Computed values

Formula, Symmetry, System, Functional, Remark, Defect formation enthalpy ΔHf [eV]
orthorhombic Mn2MoB4, "Immm, no. 71", "neutral B monovacancy (VB) (3-fold site), 35-atom cell, from the pure elements", DFT (r2SCAN), -, 0.26
Rb2Cd2OSe2, C2/m, "neutral O vacancy, 28-atom cell, from the pure elements", vdW-DF-cx, doubtful: it includes the strain energy of another functional's geometry, 2.83